First-principles data

formula & space group & case & functional & remark & result \\
\hline
rearranged form of bare β-Si3N4(0001) & - & one impact of a neutral 50 eV Ar atom, incident along the normal, on a line that passes 0.67 Å from N 0.5 Å below the top and 1.64 Å from Si 0.9 Å below the top, slab at 0 K, depths below the host's highest atom, negative above it & r2SCAN molecular dynamics & one trajectory, not a mean & projectile depth at 0.8 fs -2.82 angstrom; projectile depth at 5 fs -2.17 angstrom; projectile depth at 9.2 fs -1.52 angstrom; projectile depth at 13.6 fs -0.88 angstrom; projectile depth at 18.7 fs -0.24 angstrom; projectile depth at 24.7 fs 0.37 angstrom \\
Ge4SSe3 & P-1, no. 2 & Bi_S defect, chemically ordered alloy & r2SCAN+rVV10 with HSE06 band edges & spin-orbit coupling matters here, and is left out; a charge may not be stable; this method missed its lab check & transition level ε(1+/0) measured from the VBM 0.31 eV; transition level ε(1+/0) measured down from the CBM 1.15 eV; transition level ε(0/1-) measured from the VBM 0.31 eV; transition level ε(0/1-) measured down from the CBM 1.14 eV \\
α-cristobalite SiO2(101) surface with 4.9 single silanol groups per nm² & - & band of the Si-O stretch of O bonded to Hf and Si (mixed with the symmetric N-C stretch of CH3 bonded to N; the lower in wavenumber of 2 such; one mode per cell) at the reacting site after the step Hf-O-H* + SiH(NMe2)3 → Hf-O-SiH(NMe2)2* + HNMe2 (earlier: HfCl4 binds at O-H and loses Cl as HCl, then H2O replaces the grafted group's Cl with OH, releasing HCl (three times)), cell area 1.6 nm² & rev-vdW-DF2 & not checked against measurements; the product may have lower forms & IR intensity per cell with the field normal to the surface 190 km/mol \\
HfO2 (Pbcn, SG 60) with titanium at 6.25% of cation sites & - & epitaxial constraint: polar phase (001), biaxial strain +2%, orientation of lowest energy for this phase, 1 SQS, Hf30Ti2O64 & r2SCAN+rVV10 & not checked against measurements & smallest pseudocubic lattice constant 5.098 angstrom; bpc (apc ≤ bpc ≤ cpc) 5.326 angstrom; long-axis lattice parameter of the pseudocubic cell 5.505 angstrom \\
a-Ga2O3 & - & reaction Ga-O + HBr → Ga-Br + H-O of one molecule with one Ga-O bond, single typical site: bond length 2.01 Å, Ga under attack with 6 O neighbors, departing O with 3 Ga neighbors and angles to the bond of 112° and 136° & r2SCAN+rVV10 & a learned potential made the glass; the molecule falls apart with no barrier & theoretical Γ-point band gap of the product supercell 2.17 eV \\
Re & P6_3/mmc, no. 194 & In diffusing by the vacancy mechanism, replacing rhenium, with a rhenium-site vacancy as its partner & RPBE on r2SCAN geometries & the same calculation in r2SCAN missed its lab check on differences between solutes & diffusion activation energy at the equilibrium vacancy concentration 4.46 eV; Q at fixed vacancy concentration 1.33 eV \\
diffusion of subsurface P toward the Pt(111) surface & - & 2.1 P/nm², subsurface (≤ 2.15 Å deep) → surface, most stable site of each & RPBE + harmonic transition-state theory on rescaled rev-vdW-DF2 geometries and vibrations & not checked against measurements; the highest saddle may be that of a move along the surface & lg(k/s⁻¹) at 200 °C 8.4; lg(k/s⁻¹) at 300 °C 9.2; lg(k/s⁻¹) at 400 °C 9.8 \\
reaction RuO4* → RuO3* + O* on Ru/Si-terminated CsCl-type RuSi(110) precovered with 14.4 Si per nm² & - & surface cell area 0.97 nm² & harmonic transition-state theory on r2SCAN+rVV10//rev-vdW-DF2 & the same calculation in rev-vdW-DF2 missed its lab check on clean surfaces' barriers; the surface itself rearranges; the layer rearranges into a higher form than its reference, and a lower one may exist; it may split as it lands; the barrier may be far too high, as the top wasn't joined to the reactant; no saddle, as the path falls straight to the products; may be too fast, as any rise to the separated fragments isn't counted; further bonds break past the saddle & 200 °C forward rate constant, log10(k/s⁻¹) 7.0; 300 °C forward rate constant, log10(k/s⁻¹) 8.0; 400 °C forward rate constant, log10(k/s⁻¹) 8.7 \\
amorphous In-Ga-Zn oxide (In:Ga:Zn = 5:1:3) & - & metal with a share of the trapped electrons at interstitial H (charge -1; with two electrons trapped on metals) & LAK on r2SCAN geometries & such values missed their lab check, which had only other elements; a learned potential made the glass; most sites may ionize in a larger cell; some sites aren't minima in HSE06; most sites include a lasting rearrangement of the glass; most sites are probably less stable than at charge +1 & mean abs(C_Q) of ¹¹⁵In bonded to 5 O (7 sites) 210 MHz \\
a single Mn adatom at a close-packed step of Ag(100) & - & - & r2SCAN+rVV10 & - & energy at the lower step edge relative to the terrace -0.395 eV \\
IrSi & Pnma, no. 62 & (101)-oriented surface, MnP structure type, b < a < c setting, 16.6 Å thick slab, 1×1 relaxation cell, cut across an interplanar spacing of 0.98 Å, both faces Si-terminated, for the Ir atom 2.01 Å beneath the outermost atom & r2SCAN & - & vertical shift from the bulk lattice site (positive towards the vacuum) -0.01 angstrom; in-plane shift Δr∥ from the bulk lattice site 0.01 angstrom; net Bader charge -1.39 e; minimum Ir-Si distance 2.406 angstrom \\
AlInP2 & P-4m2, no. 115 & Te_P defect & HSE06 & a further charge may be stable; this method missed its lab check & max. stable charge state q 1 e; lowest thermodynamically stable charge state 0.00 e \\
elementary step AlH(CH3)2* → AlH(CH3)* + CH3* over the Al termination of Al3Ti(110) in the presence of preadsorbed fluorine (15.0 atoms/nm²) & - & surface cell area 1.4 nm² & rev-vdW-DF2 & this method missed its lab check on clean surfaces' barriers; the layer has a lower arrangement that the search missed; the barrier may be too high, as the path starts above the reactants' lowest state; the saddle has no imaginary mode on a rigid slab; the surface itself rearranges; the layer rearranges into a higher form than its reference, and a lower one may exist; may include a further rebuilding of the surface; the saddle is mainly another motion than the bond's breaking & transition-state energy relative to the gas-phase reactant 0.61 eV \\
aqueous acid–base equilibrium [Ge(C3H2O4)2(H2O)2] ⇌ H⁺ + [Ge(C3H2O4)2(OH)(H2O)]⁻ & - & ligand, in any protonation state: malonate & r2SCAN-D4/SMD//B3LYP-D4 with no outer waters and a literature proton hydration energy & the same calculation in ωB97M-V/SMD missed its lab check; the method's mean absolute error on like measurements is 4.0 log units & negative base-10 logarithm of the acid dissociation constant at 25 °C -5.2 \\
α-Al2O3 & - & Cr_Al defect, charge +1, spin 1, about C1 symmetry, nucleus: Al with 6 O at 1.83 to 2.01 Å, 2.83 Å from the atom with the most spin, mean of 2 alike & r2SCAN on HSE06 geometries & the isotropic part lacks core polarization & isotropic ²⁷Al HFCC 5.08 MHz; ²⁷Al dipolar hyperfine coupling b (A∥ = a_iso + 2b) 0.98 MHz \\
a shorted capacitor of wurtzite Al0.67Sc0.33N (0001) between Mo(110) electrodes & - & 8 cation planes thick, ordered alloy with zigzag chains of the rarer cation, bcc Mo strained to fit the film, single domain, with Mg in place of all the outermost cations at its top interface, polarized away from the top interface, planes counted from the interface that the polarization points away from & r2SCAN+rVV10 & not checked against measurements & DOS at the Fermi level in cation layer 7 0.0099 per eV per cation; DOS at the Fermi level in cation layer 8 0.053 per eV per cation \\
a Ti vacancy in a stack of amorphous ZrO2 between TiN(001) electrodes with 5.2 more O per nm² & - & in the electrode's outer plane at interface 1, at a site bonded to 5 N + 1 O, 8.6×10¹³ per cm² & r2SCAN & one site in one model; includes another atom's leaving its site; includes a wider rearrangement of the stack; another form of the defect shifts it differently; only its sign was checked against measurements & Δφbn (positive if EWF rises) 0.02 eV \\
Hf0.5Zr0.5O2 + 6.25 at.% Ba (cation basis), orthorhombic Pbca, antipolar, with 3.12% of O sites empty to balance the dopant charge & - & epitaxial constraint: polar phase (111), biaxial strain -2%, orientation of lowest energy for this phase, 1 SQS, Hf15Zr15Ba2O62 & LDA & not checked against measurements & smallest pseudocubic lattice constant 4.936 angstrom; bpc (apc ≤ bpc ≤ cpc) 5.051 angstrom; long-axis lattice parameter of the pseudocubic cell 5.207 angstrom \\
wurtzite AlN & P6_3mc, no. 186 & Mg_Al-B_Al complex, charge 0, spin 1/2, about Cs symmetry, nucleus: N with 3 Al at 1.89 to 1.90 Å, with the most spin & DD-PBE0 on HSE06 geometries & - & ¹⁴N Fermi contact hyperfine constant 24.5 MHz; ¹⁴N anisotropic hyperfine constant b (A∥ = a + 2b) 37.2 MHz; ¹⁴N quadrupole coupling constant e²qQ/h 5.79 MHz; Voronoi spin population of the atom 0.820 electrons \\
rutile O2Ti & - & Mo_Ti defect, total spin moment of 1 μB in the +1 charge state and 2 μB in the 0 charge state & HISS & depends on the cell's size; the host also self-traps holes; such values missed their lab check & FWHM at 0 K of the luminescence from hole capture by a centre of charge 0 0.50 eV \\
the gas-phase dissociation MnCp(CO)2(N2)⁻ (in loosely held pieces) → Mn(CO)2(N2) + Cp⁻ & - & - & ωB97M-V//ωB97X-D3(BJ) & not checked against measurements; the double hybrid and the other functionals disagree & 0 K dissociation energy 2.96 eV \\
bare Co(0001) & - & surface Co atom (bonded to H and 9 Co, and to Si of the adsorbate; 0.1 Å above the adsorbate-free surface's top heavy atom) beside the adsorbed product of the step SiH2Cl* → SiH2* + Cl* (earlier: SiH2Cl2 dissociates at its bond to Cl), coverage 1.19 per nm² & r2SCAN ΔSCF on r2SCAN+rVV10 geometries & its lab check passed, but had no case like this; the product may have lower forms; about the mean of a spin-split line & XPS chemical shift of Co 2p3/2 from the substrate component -0.02 eV; ΔBE_initial(Co 2p3/2) vs. substrate peak -0.13 eV; final-state contribution to the Co 2p3/2 core-level shift relative to the substrate peak 0.11 eV \\
amorphous GeSe2 & - & reaction Se-Se + HBr → Se-Br + H-Se of one molecule with one Se-Se bond, at one 2.35 Å bond picked as typical, with the attacked Se bonded to 1 Se and 1 Ge, and the leaving Se to 1 Se and 1 Ge at an angle of 91° to the bond & rev-vdW-DF2 on r2SCAN+rVV10 geometries & not checked against measurements; a learned potential made the glass; includes a lasting rearrangement of the glass & pre-reaction complex (PRC) formation energy from the free gas molecule and the empty glass host -0.36 eV \\
third transition state in the aqueous cleavage of the Si-Si bond of SiH2(OH)-SiH3 (a cluster model of silicon) by HF2⁻ with NH4⁺ & - & 3 further explicit waters, etchant at 1 mol/L, its parts already together, associative path; at this point: Si-Si breaks & B3LYP-D4/C-PCM & - & internuclear distance of the scissile Si–Si bond to the leaving group 2.980 angstrom; absolute value of the imaginary frequency 110 1/cm \\